First-principles data

1. Ba₂Cu₂Cd₂S₅ (space group C2/m, #12): DFT-r2SCAN formation energy -1.25 eV per atom
2. Cu₂Mg₇O₉ (space group P1̄, #2): DFT-r2SCAN formation energy -2.44 eV per atom
3. NH₄In(HPO₃)₂ (space group P6₃mc, #186): r²SCAN+rVV10 formation energy -1.42 eV per atom
4. Cu2F5 (space group C2/c): DFT-r2SCAN formation energy -1.73 eV per atom
5. Rb₃NaMo₂O₈ (space group P3̄m1, #164): DFT-r2SCAN formation energy -2.27 eV per atom
6. Th₂B₂C₃ (space group Pnnm, #58): DFT-r2SCAN formation energy -0.54 eV per atom
7. Ta2MoO6 (space group P-31m): r²SCAN+U formation energy -2.73 eV per atom
8. Ni2As2O7 (space group P1): r²SCAN+U formation energy -1.39 eV per atom
9. defect chalcopyrite mercury selenogallate: r²SCAN+rVV10 formation energy -0.60 eV per atom
10. CaCo₂As₂ (space group I4/mmm, #139): DFT-r2SCAN formation energy -0.60 eV per atom
11. Nd₃MnAlS₇ (space group P6₃, #173): DFT-r2SCAN formation energy -1.97 eV per atom
12. K₂Sm₂IrO₇ (space group R3̄c, #167): DFT-r2SCAN formation energy -2.32 eV per atom
13. SrCoAs₂O₇ (space group P2₁/c, #14): r²SCAN+U formation energy -1.92 eV per atom
14. La6Ni6P17 (space group I-43m): DFT-r2SCAN formation energy -1.04 eV per atom
15. Ba₃SrZn₂W₂O₁₂ (space group R3m, #160): DFT-r2SCAN formation energy -2.70 eV per atom
16. ThAgPO (space group P4/nmm, #129): DFT-r2SCAN formation energy -2.07 eV per atom
17. AgHfO(AsO₄) (space group C2/c, #15): DFT-r2SCAN formation energy -2.06 eV per atom
18. RbSr₂Nb₃O₁₀ (space group P4/mmm, #123): DFT-r2SCAN formation energy -3.06 eV per atom
19. β-ferrous molybdate: r²SCAN+U formation energy -1.84 eV per atom; vs experimental value: formation enthalpy = -1060.2 kJ/mol, or -1.8314 eV/atom (monoclinic, 298 K)
20. YSiO (space group R3̄m, #166): DFT-r2SCAN formation energy -2.37 eV per atom
21. Sm₃AgSiS₇ (space group P6₃, #173): DFT-r2SCAN formation energy -1.75 eV per atom
22. NiGeF₆ (space group R3̄, #148): r²SCAN+U formation energy -2.55 eV per atom
23. zinc orthosilicate (Zn₂SiO₄) (space group Pbca, #61): DFT-r2SCAN formation energy -2.22 eV per atom; vs experimental value: Zn2SiO4 (willemite, R-3): formation enthalpy = -391.9 kcal/mol (298 K)
24. zinc phosphorus triselenide (Zn₂P₂Se₆) (space group R3̄, #148): r²SCAN+rVV10 formation energy -0.38 eV per atom